H migration in bulk Ru; rev-vdW-DF2 (remark: the same calculation in r2SCAN missed its lab check); Em of interstitial H: 0.50 eV
H diffusion along the coincidence interface of Ru(0001) with N-terminated TiN(111), 16:13 supercell match, relative rotation 13.9°, with the strain (0.3% and 0.3%) applied to TiN; RPBE (remark: the same calculation in r2SCAN missed its lab check; an idealized interface); barrier to interstitial diffusion of H along [2-1-10]: 0.63 eV; barrier to interstitial diffusion of H along [01-10]: 0.63 eV